{"compound": "SiH3(NMe2) adsorbed on fluorinated wurtzite ZnO(10-10), with 11.9 F per nm²", "system": "molecular adsorbate, areal density 0.75 nm⁻²", "method": "RPBE-D3//r²SCAN+rVV10", "remark": "not checked against measurements; the surface is metastable, as it has a lower form; at best metastable, as a reacted form is lower in r2SCAN+rVV10; a bond of the surface opens", "adsorption energy (negative if bound) [eV]": -1.25}
{"compound": "CH3CH(CH3)NCH2 on Ni/Si-terminated NiSi(111)", "method": "RPBE//rev-vdW-DF2", "remark": "the same calculation in rev-vdW-DF2 missed its lab check", "adsorption energy E_ads (negative = bound) [eV]": -1.28, "E_form (ref. CH4(g), NH3(g), H2(g)) [eV]": 3.46}
{"compound": "SiH(NMe2)3 adsorbed on bare anatase TiO2(101)", "system": "molecular adsorbate, areal density 0.86 nm⁻²", "method": "RPBE-D3//r²SCAN+rVV10", "remark": "not checked against measurements; at best metastable, as a reacted form is lower in r2SCAN+rVV10", "adsorption energy (negative if bound) [eV]": -1.36}
{"compound": "GaMe3 adsorbed on Si0.5Ge0.5(100), with OH on each dimer's Si and H on its Ge, on alternate sides of the row", "system": "molecular adsorbate, areal density 0.82 nm⁻²", "method": "RPBE-D3//r²SCAN+rVV10", "remark": "not checked against measurements; one random arrangement of the alloy", "adsorption energy (negative if bound) [eV]": -0.80}
{"compound": "MgCp2 adsorbed on hydroxylated monoclinic HfO2(-111), with 2.3 terminal OH, 2.3 bridging OH and 2.3 H2O per nm²", "system": "molecular adsorbate, areal density 0.76 nm⁻²", "method": "ωB97M-V//r²SCAN+rVV10", "remark": "not checked against measurements; partly dissociated, with a bond stretched by over 18%; a bond of the surface opens", "adsorption energy (negative if bound) [eV]": -1.48}
{"compound": "cyclo[CH2CH2CH2CH2CH2] adsorbate on the Si-terminated (10-12) surface of TaSi2", "method": "r²SCAN+rVV10//rev-vdW-DF2", "remark": "the same calculation in rev-vdW-DF2 missed its lab check", "adsorption energy E_ads (negative = bound) [eV]": -0.44, "formation energy w.r.t. CH4(g) + H2(g) [eV]": 3.49}
{"compound": "Ru(dmbd)(CO)3 adsorbed on Ru(0001) precovered with 10.1 H per nm²", "system": "1.59 nm² cell, dmbd: 2,3-dimethylbutadiene", "method": "r²SCAN+rVV10//rev-vdW-DF2", "remark": "the same calculation in rev-vdW-DF2 missed its lab check on clean surfaces; the search may have missed a lower arrangement of the layer", "adsorption energy E_ads (negative = bound) [eV]": -3.64}
{"compound": "clean NiAl(110) with adsorbed SiF4", "system": "molecular adsorbate, areal density 1.08 nm⁻²", "method": "rev-vdW-DF2", "remark": "the same calculation in r2SCAN+rVV10 missed its lab check; partly dissociated, with a bond stretched by over 18%", "adsorption energy (negative if bound) [eV]": -0.53}
{"compound": "CH3CH(CH3)OH(ads) on Cu(111)", "method": "rev-vdW-DF2", "remark": "this method missed its lab check", "adsorption energy E_ads (negative = bound) [eV]": -0.54, "E_form (ref. CH4(g), H2O(g), H2(g)) [eV]": 1.59}
{"compound": "CH3I(ads) on Mo(111)", "method": "optB88-vdW//rev-vdW-DF2", "remark": "the same calculation in rev-vdW-DF2 missed its lab check", "adsorption energy E_ads (negative = bound) [eV]": -1.13, "E_form (ref. CH4(g), HI(g), H2(g)) [eV]": -0.49}
{"compound": "NH3 on β-Si3N4(10-10) with surface coverages of 4.5 NH2/nm² and 4.5 NH/nm²", "system": "molecular adsorbate, areal density 0.76 nm⁻²", "method": "CCSD(T)-corrected RPA+rSE//r²SCAN+rVV10", "remark": "not checked against measurements", "adsorption energy (negative if bound) [eV]": -0.35}
{"compound": "1-dimethylamino-2-methyl-2-propanol adsorbed on α-cristobalite SiO2(101) with 4.9 single silanols per nm²", "system": "molecular adsorbate, areal density 0.61 nm⁻²", "method": "RPBE-D3//r²SCAN+rVV10", "remark": "the same calculation in r2SCAN+rVV10 missed its lab check", "adsorption energy (negative if bound) [eV]": -1.16}
{"compound": "HfF4 on TiN(111) with the next N layer replaced by a full layer of O", "system": "molecular adsorbate, areal density 1.08 nm⁻²", "method": "r²SCAN+rVV10", "remark": "not checked against measurements; partly dissociated, with a bond stretched by over 18%; an idealized termination; at best metastable, as a reacted form is lower in r2SCAN+rVV10; a bond of the surface opens", "adsorption energy (negative if bound) [eV]": -1.10}
{"compound": "Ir(hfac)(CO)2 adsorbed on Ir(111)", "system": "hfac: hexafluoroacetylacetonate", "method": "optB88-vdW//rev-vdW-DF2", "remark": "the same calculation in rev-vdW-DF2 missed its lab check", "adsorption energy E_ads (negative = bound) [eV]": -2.84, "ΔE_form, energy zero set by solid Ir and CH4, H2O, HF and H2 gases [eV]": 10.76}
{"compound": "ZrCl4 adsorbed on Ge(100)-(2×1), with one Cl on each dimer atom", "system": "coverage 0.78 per nm², intact", "method": "rev-vdW-DF2//r²SCAN+rVV10", "remark": "not checked against measurements", "adsorption energy (negative if bound) [eV]": -0.30}
{"compound": "Si(OEt)4 adsorbed on bare bixbyite Y2O3(111)", "system": "coverage 0.52 per nm², intact", "method": "ωB97M-V//r²SCAN+rVV10", "remark": "not checked against measurements", "adsorption energy (negative if bound) [eV]": -3.16}